1. CdHgTe2 in P-4m2: HSE06 calculated minimum vertical band gap 0.571 eV
2. wurtzite zinc(II) oxide in P6_3mc, No. 186, (0001) in-plane biaxial strain of -1.5%, no out-of-plane cell relaxation: GLLB-SC calculated minimum vertical band gap 2.358 eV [expt.: unstrained ZnO (P63mc): band gap = 3.2 eV (300 K)]